DFT results

Compound & Space group & System & Method & Remark & Result \\
\hline
dissociation of adsorbed AlHI$_2$ into adsorbed AlI$_2$ and H on the Al/Rh-terminated RhAl(110) surface & - & - & r2SCAN+rVV10//rev-vdW-DF2 & this method puts whole depositions too far uphill; a bond is so stretched that an adsorbate may be little more than its pieces; a pose with a barely broken bond is lower & surface reaction energy ΔE, each adsorbate in its own cell -0.01 eV \\
amorphous InZnO_x (In/Zn = 1/3) & - & Zn atom (neighbours O at 1.85, 1.87 and 2.24 Å; nearest metal Zn at 2.67 Å; 2.44 Å from the defect) at an O vacancy (charge +1; the missing O was bonded to 2 In and 2 Zn; nearest metals In at 2.0 Å, Zn at 2.4 Å, In at 2.5 Å, Zn at 2.7 Å and Zn at 2.8 Å) & HSE06 on r2SCAN geometries & a learned potential made the glass; it may ionize in a larger cell; this form is never the stable one in HSE06 & s-orbital spin population in the atom's PAW sphere 0.012 electrons; n$_p$↑ − n$_p$↓ within the atomic PAW sphere 0.020 electrons; d-projected spin population within the atomic PAW sphere 0.016 electrons \\
AlI adsorbed on Al/Ni-terminated NiAl(110) & - & - & RPBE//rev-vdW-DF2 & the same calculation in rev-vdW-DF2 missed its lab check on binding energies & harmonic Gibbs free energy of adsorption at 10 Pa and 200 °C -0.81 eV; harmonic Gibbs free energy of adsorption at 10 Pa and 300 °C -0.56 eV; harmonic Gibbs free energy of adsorption at 10 Pa and 400 °C -0.32 eV \\
amorphous 3:1:2 indium-gallium-zinc oxide & - & In atom (bonded to 5 O; 3.62 Å from the defect) at an O vacancy (charge +2; the missing O was bonded to 4 In; nearest metals In at 2.0 Å, In at 2.3 Å, In at 2.4 Å, In at 2.4 Å and Ga at 3.3 Å) & HSE06 on r2SCAN geometries & such values missed their lab check, which had only other elements; a learned potential made the glass; includes a lasting rearrangement of the glass & QCC C_Q for In-115 -91 MHz \\
CCl$_3$CH$_2$ + H⁺ + 2e⁻ channel in the electron ionization of gas-phase CH$_3$CCl$_3$ & - & parent molecule: 1,1,1-trichloroethane & r2SCAN-D4//ωB97X-D3(BJ) & - & thermochemical reaction threshold ΔE(0 K) 17.75 eV \\
bare α-Al$_2$O$_3$ (0001) substrate & - & Ti atom (bonded to 4 Cl, and to 3 O of the surface) of intact adsorbed TiCl4, coverage 0.73 per nm² & r2SCAN on r2SCAN+rVV10 geometries & partly dissociated, with a bond stretched by over 18% & net Bader charge of the titanium atom in the ground state 2.15 e \\
bare RuAl(110) & - & surface Al atom (bonded to 6 Ru and 3 Al, and to C of the adsorbate; level with the adsorbate-free surface's top heavy atom) beside reacted CF (split into C (on Al and Ru) and F (on Al and Ru)), coverage 1.00 per nm² & r2SCAN on r2SCAN+rVV10 geometries & other products may be lower & net Bader charge of the aluminum atom in the ground state 1.83 e; net Bader charge of the core-ionized aluminum atom, core-hole charge included 0.51 e \\
Pca2_1 HfO$_2$:(Gd,Sc) with 3.12% Gd and 3.12% Sc on the cation sublattice and 1.56% charge-compensating V_O on the O sublattice & - & stress-free, one quasi-random Hf30GdScO63 cell, uniform polarization reversal with oxygen crossing the cation planes, through Pbcm & HSE06 on r2SCAN+rVV10 geometries & not checked against measurements & polarization switching barrier 192.4 meV per formula unit \\
monoclinic HfO$_2$, space group P21/c, doped with dysprosium (12.5% of cation sites) and containing 3.12% compensating oxygen vacancies & - & stress-free, one quasi-random Hf28Dy4O62 cell & LDA & not checked against measurements & shortest axis of the pseudocubic unit cell 5.101 Å; intermediate edge length of the pseudocubic cell 5.158 Å; largest of the three pseudocubic cell lengths 5.250 Å \\
amorphous In-Ga oxide (In:Ga = 1:5) & - & hydroxyl's O at interstitial H (charge +1) & HSE06 on r2SCAN geometries & such values missed their lab check; a learned potential made the glass; some sites include a lasting rearrangement of the glass & mean magnitude of the ¹⁷O quadrupolar coupling constant C_Q over 8 sites 6.35 MHz; lowest absolute value of C_Q(¹⁷O) across 8 sites 5.00 MHz; largest absolute ¹⁷O NQCC (C_Q) of 8 oxygen sites 7.62 MHz; 1σ spread in the magnitude of C_Q(¹⁷O) across 8 sites 1.05 MHz; size of the quadrupole coupling C_Q of ¹⁷O (mean over the 4 sites where it's bonded to 2 Ga) 6.85 MHz; mean absolute nuclear quadrupole coupling constant C_Q of oxygen-17 across the 3 sites bonded to 1 indium and 1 gallium neighbours 6.04 MHz \\
aqueous HS2O3⁻ & - & singlet, protonated at S; ligand, in any protonation state: thiosulfate & ωB97M-V/SMD//B3LYP-D4 with no outer waters & - & highest occupied MO energy -9.504 eV; lowest unoccupied MO energy (orbital may be spatially diffuse) 0.735 eV; ΔE$_{solv}$ (continuum model) -255.0 kJ mol⁻¹; molecular dipole moment referenced to the center of mass 4.81 D \\
the gas-phase ion-pair formation e⁻ + ZrF(NMe2) → Zr(NMe2)⁺ (rearranged) + F⁻ + e⁻ & - & - & ωB97M-V//ωB97X-D3(BJ) & not checked against measurements; a ground state's spin is unsure & thermochemical reaction threshold ΔE(0 K) 9.01 eV \\
Ti2AlN & P63/mmc & H trapped at a vacancy of N, H next to 6 Ti & RPBE on rescaled r2SCAN geometries & not checked against measurements & binding energy of interstitial hydrogen to the vacancy excluding ZPE (positive for attraction) 0.93 eV; energy released when the vacancy captures an interstitial H atom (positive if exothermic, with r²SCAN zero-point correction) 0.96 eV \\
electron-induced heterolytic cleavage CFBr$_2$I → CFBr$_2$⁺ + I⁻ in the gas phase & - & - & PBE0-D3(BJ)//ωB97X-D3(BJ) & not checked against measurements & thermochemical reaction threshold ΔE(0 K) 6.85 eV \\
amorphous InGaZnO4 (cooled at 270 K/ps) & - & Ga atom (bonded to 5 O at 1.84 to 2.11 Å), defect-free, quenched sample 4 & r2SCAN & such values missed their lab check; a learned potential made the glass & ⁷¹Ga QCC (C_Q) -19.1 MHz; quadrupolar asymmetry 0.88 \\
gas-phase dissociative ionization e⁻ + SeMe(NHMe) → Se(NHMe) + CH3⁺ + 2 e⁻ & - & - & PBE0-D3(BJ)//ωB97X-D3(BJ) & not checked against measurements & thermochemical reaction threshold ΔE(0 K) 12.21 eV \\
Na (single atom) / free-standing pristine 1L 1T-PtS$_2$ & - & - & rev-vdW-DF2 on r2SCAN+rVV10 geometries & the same calculation in r2SCAN+rVV10 missed its lab check & binding energy at the most stable site, relative to the free atom (positive = bound) 1.69 eV; ΔE$_{TS}$ for atom permeation, referenced to the gas-phase atom 2.92 eV \\
Mg-Ti co-doped wurtzite AlN with 8.33% Mg and 8.33% Ti on the cation sites & - & (0001) film at +1% biaxial strain, one quasi-random Al40Mg4Ti4N48 cell, single domain & PBEsol & not checked against measurements & stress-form piezoelectric constant (e33) 2.20 C/m²; stress-form piezoelectric constant (e31) -0.59 C/m²; stress-form piezoelectric constant (e15) -0.23 C/m²; substrate-clamped piezoelectric coefficient (e$_{31}$,f) -1.57 C/m² \\
unsaturated bond on Si coordinated by two Si atoms and one Ge atom close to where nitrided SiO$_2$ meets the (110) surface of Si$_{0.75}$Ge$_{0.25}$ strained to fit Si & - & 0.6 Å into the Si0.75Ge0.25 from interface 1, total charge 0, reaction: Si• + H2 → Si-H + H & RPBE & one path at one site in one model; the released atom ends up bonded, not free; the same calculation in HSE06 missed its lab check & ΔE$_{IS}$ vs. DB⁰ + H$_2$(g) 0.54 eV; apparent activation energy relative to the separated neutral dangling bond and gas-phase H$_2$ 1.54 eV; E$_{FS}$ relative to neutral DB + H$_2$(g) 0.83 eV; reaction energy from isolated reactants to isolated products 1.32 eV \\
TaCl$_5$ adsorbed on silicon (100)-(2×1) terminated with one Cl per dimer atom & - & coverage 0.85 per nm², intact & HSE06-D3//r2SCAN+rVV10 & not checked against measurements & adsorption energy, negative when adsorption is favourable -0.50 eV \\
the gas-phase dissociation TiCl3(NH2) → TiCl2(NH2) + Cl & - & - & ωB97M-V//ωB97X-D3(BJ) & not checked against measurements & ΔE$_{diss}$(0 K) 3.80 eV \\
H-passivated Si$_{0.5}$Ge$_{0.5}$(001)-(2×1) strained to the Si lattice constant (−2.0%) & - & reaction Si3H8(g) + H* → SiH3* + Si2H6(g) (exchange with a surface group; the molecule's Si atom gives one of its own H atoms to the leaving group, and takes the surface's) at a surface Si atom, 2.36 nm² cell & rev-vdW-DF2//r2SCAN+rVV10 & not checked against measurements; a higher saddle may lie on the way; one random arrangement of the alloy & activation energy from the adsorbed state 1.83 eV; apparent barrier referenced to separated reactants 1.39 eV; E$_a$,rev (from adsorbed products) 1.85 eV; overall reaction barrier, maximum energy rise from any state to a subsequent state, including product desorption 1.83 eV \\
electron-impact polar dissociation of ZrCl gas to Cl⁻ + Zr⁺ & - & - & r2SCAN-D4//ωB97X-D3(BJ) & not checked against measurements; a ground state's spin is unsure; an atom's spin-orbit lowering may be too small & thermochemical reaction threshold ΔE(0 K) 7.87 eV \\
a Ge dangling bond (backed by two Ge and one O) near the interface of Al2O3 on Ge(001) & - & 0.3 Å into the Ge from interface 2, the lower (001) face of Ge against Al2O3, total charge 0, reaction: Ge• + HF → Ge-F + H & LC-ωPBE & one path at one site in one model; the released atom ends up bonded, not free; not checked against measurements & activation energy for the reverse reaction, E$_a$,r 0.12 eV \\
the reaction SiH2* → SiH* + H* on Mo/Si-terminated tetragonal MoSi2(110) & - & - & rev-vdW-DF2 & this method missed its lab check; only an estimate, as no saddle converged & transition-state energy relative to the adsorbed reactant 0.10 eV \\
RhF$_6$* + Si* -> RhF$_5$* + SiF* on Rh (111) & - & - & harmonic transition-state theory on optB88-vdW//rev-vdW-DF2 & the same calculation in rev-vdW-DF2 missed its lab check on barriers & log10 of the forward rate coefficient in s⁻¹ per surface site at 200 °C, for unit coverages of the reactants 13.0; log10 of the forward rate coefficient in s⁻¹ per surface site at 300 °C, for unit coverages of the reactants 13.1; log10 of the forward rate coefficient in s⁻¹ per surface site at 400 °C, for unit coverages of the reactants 13.0; common logarithm of the rate constant of the back reaction in s⁻¹ per site, at 300 °C and unit coverages -12.2 \\
CH$_3$OH* → CH$_3$* + OH* on Si-terminated RhSi(011) (MnP-type, b < a < c) & - & - & rev-vdW-DF2 & this method missed its lab check; a structure isn't fully relaxed & transition-state energy relative to the adsorbed reactant 1.09 eV; transition-state energy referenced to the vapor-phase reactant 0.20 eV \\
gas-phase reaction Ti(NMe2)3(OEt) → TiH(NMe2)3 + MeCHO & - & - & r2SCAN-D4//PBE0-D3(BJ) & not checked against measurements; the saddle lies below the separated products & enthalpy of activation, ΔH‡, at T = 298 K for one step 221.2 kJ mol⁻¹ \\
monoclinic hafnia & P2$_1$/c & C–N defect pair (C$_{O}$–N$_{O}$), charge 0, spin 1/2, on the O site with 4 Hf at a mean 2.20 Å and the O site with 3 Hf at a mean 2.08 Å, about C1 symmetry, nucleus: Hf with 6 O at 2.05 to 2.25 Å and 1 N at 2.55 Å, 3.87 Å from the atom with the most spin & PBEsol on HSE06 geometries & this charge is never the stable one; the isotropic part lacks core polarization & ¹⁷⁷Hf Fermi contact hyperfine interaction 12.3 MHz; dipolar ¹⁷⁷Hf hyperfine coupling constant T (A∥ = a$_{iso}$ + 2T) 1.68 MHz \\
polar orthorhombic (Pca21) HfO2 with Sc on 18.8% of the cation sites and compensating vacancies on 4.69% of the O sites & - & stress-free, one quasi-random Hf26Sc6O61 cell & PBEsol & not checked against measurements; the polar phase is strongly distorted; a more distorted form of the stress-free polar phase is lower & B$_{VRH}$ 192 GPa; arithmetic mean of the Voigt and Reuss shear moduli 82 GPa \\
polar Pca2₁ phase of Hf$_{0.5}$Zr$_{0.5}$O$_2$ with 12.5 cat.% Al and F on 6.25% of anion sites & - & stress-free, one quasi-random Hf14Zr14Al4O60F4 cell, single domain, axis 1 the long one and 3 along the polarization as counted from fluorite & r2SCAN+rVV10 & not checked against measurements; a more distorted form of the stress-free polar phase is lower & stiffness matrix element C11 290 GPa; stiffness matrix element C22 373 GPa; stiffness matrix element C33 376 GPa; stiffness matrix element C23 128 GPa; stiffness matrix element C13 79 GPa; stiffness matrix element C12 116 GPa \\
Rh$_2$Si & Pnma & - & PBEsol + defect scattering theory & not checked against measurements & residual resistivity per at.% excess Rh in the dilute limit, with Rh_Si antisite defects 55.0 micro-ohm cm \\